Relaxed structures from a DFT study of a neutral In atom on Ge's site in H-covered Ge(001)-2×1

They can include metastable forms and reference structures, such as a clean host or a free molecule. Learned potentials proposed many of the starting structures, and made any amorphous part.

A slab (Ge111H24In), relaxed in r2SCAN+rVV10 with the first 32 atoms held:
136
Lattice="11.3144 0 0 0 11.3144 0 0 0 32.5" pbc="T T F"
H 3.415 0.586 6
H 9.072 0.586 6
H 5.071 2.242 6
H 10.728 2.242 6
H 0.586 3.415 6
H 6.244 3.415 6
H 2.242 5.071 6
H 7.899 5.071 6
H 3.415 6.244 6
H 9.072 6.244 6
H 5.071 7.899 6
H 10.728 7.899 6
H 0.586 9.072 6
H 6.244 9.072 6
H 2.242 10.728 6
H 7.899 10.728 6
Ge 4.243 1.414 7
Ge 9.9 1.414 7
Ge 1.414 4.243 7
Ge 7.072 4.243 7
Ge 4.243 7.072 7
Ge 9.9 7.072 7
Ge 1.414 9.9 7
Ge 7.072 9.9 7
Ge 0 0 8.414
Ge 5.657 0 8.414
Ge 2.829 2.829 8.414
Ge 8.486 2.829 8.414
Ge 0 5.657 8.414
Ge 5.657 5.657 8.414
Ge 2.829 8.486 8.414
Ge 8.486 8.486 8.414
Ge 1.413 1.413 9.818
Ge 7.07 1.419 9.823
Ge 4.248 4.241 9.823
Ge 9.895 4.245 9.815
Ge 1.416 7.073 9.825
Ge 7.074 7.066 9.815
Ge 4.242 9.898 9.818
Ge 9.902 9.901 9.825
Ge 8.487 0.009 11.238
Ge 11.304 2.828 11.223
Ge 2.838 5.658 11.238
Ge 8.487 5.658 11.238
Ge 0.002 8.487 11.247
Ge 5.657 8.475 11.223
Ge 2.828 11.313 11.234
Ge 5.657 2.828 11.251
Ge 1.407 4.238 12.619
Ge 7.067 9.893 12.618
Ge 4.234 1.405 12.654
Ge 9.902 1.425 12.656
Ge 7.077 4.248 12.657
Ge 4.254 7.073 12.656
Ge 9.898 7.07 12.654
Ge 1.42 9.906 12.657
Ge 0.005 0.012 14.079
Ge 2.796 2.826 14.05
Ge 8.491 2.84 14.088
Ge 0.015 5.646 14.053
Ge 5.669 5.663 14.088
Ge 2.841 8.491 14.079
Ge 8.475 8.501 14.053
Ge 5.654 11.281 14.05
Ge 7.051 1.391 15.438
Ge 4.22 4.223 15.439
Ge 1.412 1.418 15.514
Ge 9.921 4.267 15.491
Ge 1.419 7.069 15.466
Ge 7.096 7.092 15.491
Ge 4.247 9.897 15.514
Ge 9.897 9.905 15.466
Ge 5.601 2.773 16.817
Ge 8.48 0.008 16.881
Ge 2.836 5.651 16.881
Ge 8.546 5.718 16.902
Ge 0.018 8.504 16.882
Ge 11.307 2.836 16.951
Ge 5.664 8.478 16.952
Ge 2.82 11.305 16.956
Ge 4.256 1.427 18.309
Ge 9.882 1.38 18.338
In 7.046 4.217 18.331
Ge 1.441 4.269 18.33
Ge 4.209 7.053 18.338
Ge 9.949 7.121 18.31
Ge 1.393 9.879 18.328
Ge 7.098 9.927 18.33
Ge 2.871 2.867 19.75
Ge 5.695 0.043 19.75
Ge 8.505 2.727 19.843
Ge 0.027 5.689 19.751
Ge 5.555 5.677 19.843
Ge 2.788 8.458 19.764
Ge 8.518 8.513 19.751
Ge 11.287 11.274 19.764
Ge 1.418 1.425 21.065
Ge 9.926 4.226 21.09
Ge 7.055 7.098 21.09
Ge 4.253 9.904 21.065
Ge 7.088 1.38 21.303
Ge 4.209 4.259 21.303
Ge 1.41 7.062 21.273
Ge 9.891 9.896 21.273
Ge 2.831 0.003 22.439
Ge 8.483 5.655 22.435
Ge 0.036 2.843 22.479
Ge 5.672 8.523 22.479
Ge 5.653 2.824 22.726
Ge 11.309 8.48 22.734
Ge 2.805 5.657 22.774
Ge 8.486 11.29 22.774
Ge 4.159 1.33 24.013
Ge 9.994 1.5 24.013
Ge 7.151 4.322 23.999
Ge 9.807 6.978 24.013
Ge 4.329 7.166 24.013
Ge 1.499 9.985 24.002
Ge 1.334 4.163 24.075
Ge 6.992 9.82 24.075
Ge 0.538 0.528 25.279
Ge 2.309 2.285 25.301
Ge 9.004 3.353 25.273
Ge 10.759 5.121 25.297
Ge 6.181 6.175 25.273
Ge 7.949 7.93 25.297
Ge 3.356 9.024 25.279
Ge 5.114 10.794 25.302
H 0.158 0.13 26.716
H 2.704 2.626 26.748
H 8.61 2.964 26.709
H 11.111 5.513 26.742
H 5.793 5.781 26.709
H 8.342 8.282 26.742
H 2.958 8.643 26.715
H 5.456 11.189 26.749

A slab (Ge111H24In), relaxed in r2SCAN+rVV10 with the first 32 atoms held:
136
Lattice="11.3144 0 0 0 11.3144 0 0 0 32.5" pbc="T T F"
H 3.415 0.586 6
H 9.072 0.586 6
H 5.071 2.242 6
H 10.728 2.242 6
H 0.586 3.415 6
H 6.244 3.415 6
H 2.242 5.071 6
H 7.899 5.071 6
H 3.415 6.244 6
H 9.072 6.244 6
H 5.071 7.899 6
H 10.728 7.899 6
H 0.586 9.072 6
H 6.244 9.072 6
H 2.242 10.728 6
H 7.899 10.728 6
Ge 4.243 1.414 7
Ge 9.9 1.414 7
Ge 1.414 4.243 7
Ge 7.072 4.243 7
Ge 4.243 7.072 7
Ge 9.9 7.072 7
Ge 1.414 9.9 7
Ge 7.072 9.9 7
Ge 0 0 8.414
Ge 5.657 0 8.414
Ge 2.829 2.829 8.414
Ge 8.486 2.829 8.414
Ge 0 5.657 8.414
Ge 5.657 5.657 8.414
Ge 2.829 8.486 8.414
Ge 8.486 8.486 8.414
Ge 1.415 1.415 9.824
Ge 7.075 1.397 9.816
Ge 4.243 4.243 9.831
Ge 9.918 4.239 9.808
Ge 1.397 7.074 9.816
Ge 7.072 7.072 9.824
Ge 4.24 9.917 9.808
Ge 9.9 9.899 9.831
Ge 2.83 0.003 11.25
Ge 0.003 2.83 11.25
Ge 5.671 2.808 11.236
Ge 8.507 5.644 11.222
Ge 2.808 5.671 11.236
Ge 5.644 8.507 11.221
Ge 11.31 8.484 11.264
Ge 8.484 11.31 11.264
Ge 7.132 4.194 12.589
Ge 4.194 7.132 12.588
Ge 4.238 1.417 12.669
Ge 9.915 1.41 12.667
Ge 1.417 4.238 12.67
Ge 9.885 7.065 12.67
Ge 1.41 9.915 12.667
Ge 7.065 9.884 12.67
Ge 0.007 0.007 14.105
Ge 2.801 2.8 14.113
Ge 8.501 2.83 14.085
Ge 11.306 5.649 14.089
In 5.668 5.669 14.109
Ge 2.83 8.501 14.085
Ge 8.495 8.495 14.116
Ge 5.649 11.306 14.088
Ge 1.402 1.402 15.533
Ge 7.064 1.421 15.48
Ge 4.181 4.181 15.54
Ge 9.893 4.251 15.529
Ge 1.422 7.064 15.48
Ge 4.251 9.893 15.529
Ge 9.911 9.911 15.484
Ge 7.132 7.132 15.599
Ge 8.48 0.004 16.898
Ge 5.634 2.804 16.923
Ge 2.804 5.634 16.923
Ge 0.004 8.48 16.899
Ge 11.311 2.834 16.969
Ge 8.512 5.679 16.997
Ge 5.679 8.512 16.997
Ge 2.835 11.31 16.969
Ge 9.869 1.393 18.343
Ge 7.042 4.219 18.334
Ge 4.219 7.043 18.334
Ge 1.393 9.869 18.343
Ge 4.275 1.416 18.375
Ge 1.416 4.275 18.376
Ge 9.954 7.093 18.377
Ge 7.093 9.954 18.377
Ge 5.693 0.037 19.813
Ge 8.445 2.799 19.768
Ge 2.861 2.86 19.77
Ge 5.622 5.622 19.764
Ge 0.037 5.693 19.813
Ge 2.799 8.445 19.768
Ge 8.525 8.525 19.771
Ge 11.279 11.279 19.762
Ge 1.411 1.411 21.077
Ge 9.887 4.241 21.093
Ge 7.071 7.071 21.074
Ge 4.241 9.887 21.093
Ge 7.074 1.428 21.302
Ge 4.244 4.243 21.284
Ge 1.428 7.074 21.302
Ge 9.903 9.903 21.285
Ge 11.311 2.823 22.454
Ge 8.474 5.658 22.46
Ge 5.657 8.474 22.46
Ge 2.823 11.311 22.454
Ge 8.489 0.002 22.747
Ge 0.002 8.49 22.747
Ge 5.656 2.838 22.754
Ge 2.838 5.655 22.754
Ge 4.155 1.329 24.018
Ge 9.987 1.498 24.028
Ge 1.329 4.155 24.018
Ge 7.151 4.335 24.037
Ge 9.814 6.988 24.018
Ge 4.335 7.151 24.037
Ge 6.988 9.814 24.019
Ge 1.498 9.987 24.028
Ge 0.534 0.535 25.29
Ge 2.296 2.296 25.283
Ge 9.021 3.364 25.283
Ge 10.784 5.126 25.277
Ge 6.197 6.197 25.305
Ge 7.959 7.959 25.287
Ge 3.364 9.02 25.283
Ge 5.126 10.783 25.278
H 0.155 0.156 26.732
H 2.68 2.68 26.721
H 8.646 2.986 26.727
H 11.167 5.508 26.717
H 5.821 5.821 26.748
H 8.348 8.348 26.724
H 2.985 8.645 26.727
H 5.508 11.165 26.718

A slab (Ge111H23In), relaxed in r2SCAN+rVV10 with the first 32 atoms held:
135
Lattice="11.3144 0 0 0 11.3144 0 0 0 32.5" pbc="T T F"
H 3.415 0.586 6
H 9.072 0.586 6
H 5.071 2.242 6
H 10.728 2.242 6
H 0.586 3.415 6
H 6.244 3.415 6
H 2.242 5.071 6
H 7.899 5.071 6
H 3.415 6.244 6
H 9.072 6.244 6
H 5.071 7.899 6
H 10.728 7.899 6
H 0.586 9.072 6
H 6.244 9.072 6
H 2.242 10.728 6
H 7.899 10.728 6
Ge 4.243 1.414 7
Ge 9.9 1.414 7
Ge 1.414 4.243 7
Ge 7.072 4.243 7
Ge 4.243 7.072 7
Ge 9.9 7.072 7
Ge 1.414 9.9 7
Ge 7.072 9.9 7
Ge 0 0 8.414
Ge 5.657 0 8.414
Ge 2.829 2.829 8.414
Ge 8.486 2.829 8.414
Ge 0 5.657 8.414
Ge 5.657 5.657 8.414
Ge 2.829 8.486 8.414
Ge 8.486 8.486 8.414
Ge 1.414 1.414 9.818
Ge 7.072 1.414 9.824
Ge 4.243 4.243 9.825
Ge 9.9 4.243 9.818
Ge 1.414 7.072 9.824
Ge 7.071 7.071 9.818
Ge 4.243 9.9 9.818
Ge 9.9 9.9 9.825
Ge 2.829 0 11.225
Ge 8.486 0.001 11.238
Ge 0 2.829 11.225
Ge 5.658 2.828 11.237
Ge 2.828 5.658 11.237
Ge 8.486 5.657 11.227
Ge 0 8.486 11.238
Ge 5.657 8.486 11.227
Ge 4.238 1.409 12.644
Ge 9.905 1.42 12.644
Ge 1.409 4.238 12.644
Ge 7.076 4.246 12.644
Ge 4.246 7.077 12.644
Ge 9.896 7.067 12.644
Ge 1.42 9.906 12.644
Ge 7.067 9.896 12.644
Ge 0.008 0.008 14.055
Ge 2.821 2.821 14.055
Ge 8.494 2.835 14.058
Ge 5.661 5.662 14.054
Ge 11.307 5.65 14.057
Ge 2.835 8.495 14.058
Ge 8.48 8.481 14.057
Ge 5.65 11.307 14.057
Ge 7.073 1.413 15.448
Ge 4.241 4.241 15.448
Ge 1.412 7.073 15.448
Ge 9.902 9.903 15.449
Ge 1.415 1.415 15.489
Ge 9.901 4.244 15.494
Ge 7.07 7.07 15.483
Ge 4.243 9.901 15.494
Ge 2.828 0.003 16.914
Ge 8.487 0 16.855
Ge 0.003 2.828 16.914
Ge 5.658 2.827 16.851
Ge 2.827 5.659 16.851
Ge 8.48 5.661 16.909
Ge 0 8.487 16.855
Ge 5.66 8.481 16.909
Ge 4.271 1.437 18.297
Ge 9.876 1.396 18.298
Ge 7.045 4.224 18.293
Ge 1.437 4.271 18.297
Ge 4.224 7.045 18.293
Ge 9.911 7.1 18.294
Ge 1.395 9.876 18.298
Ge 7.1 9.911 18.294
Ge 5.693 0.015 19.7
Ge 8.453 2.81 19.707
Ge 2.874 2.874 19.708
Ge 5.627 5.627 19.716
Ge 0.015 5.693 19.7
Ge 2.81 8.453 19.707
Ge 8.511 8.511 19.729
Ge 11.279 11.279 19.705
Ge 1.421 1.421 20.998
Ge 9.887 4.26 21.04
Ge 4.26 9.887 21.039
Ge 7.062 7.062 21.057
Ge 7.074 1.407 21.188
Ge 4.253 4.253 21.234
Ge 1.407 7.074 21.188
Ge 9.9 9.9 21.224
Ge 2.83 0.008 22.369
Ge 0.007 2.83 22.369
Ge 8.466 5.655 22.455
Ge 5.655 8.466 22.455
Ge 8.484 0.018 22.659
Ge 5.671 2.8 22.653
Ge 2.8 5.671 22.653
Ge 0.017 8.484 22.659
Ge 4.161 1.33 23.934
Ge 10.017 1.481 23.929
Ge 1.33 4.161 23.934
Ge 1.481 10.017 23.929
Ge 7.189 4.185 24.003
Ge 9.846 7.018 23.978
Ge 4.185 7.189 24.002
Ge 7.018 9.846 23.978
Ge 0.543 0.543 25.197
Ge 2.306 2.306 25.194
Ge 9.091 3.31 25.213
Ge 10.8 5.126 25.213
In 6.291 6.291 25.175
Ge 3.309 9.091 25.213
Ge 5.126 10.799 25.213
Ge 8.154 8.154 25.329
H 0.16 0.16 26.637
H 2.688 2.688 26.636
H 8.72 2.92 26.655
H 11.195 5.477 26.659
H 2.92 8.72 26.655
H 8.697 8.697 26.659
H 5.478 11.195 26.659
